Calculated properties

Task: estimate the r²SCAN+rVV10 result for tricarbonyl(trimethylenemethane)ruthenium adsorbed on a full inhibitor layer of ethanol (bound by EtOH → C2H5O* + ½ H2; 4.7 per nm²), less one molecule per cell, on bare (111) face of copper (1.48 nm² cell) (remark: the inhibitors move aside, over an unknown barrier).
Answer: minimum interatomic distance between H of the adsorbed molecule and Cu of the substrate surface 2.72 Å, vertical position of the precursor's Ru atom relative to the topmost non-hydrogen atom of the unperturbed layer, positive above 1.6 Å and net charge of the adsorbed molecule by Bader charge analysis -0.07 e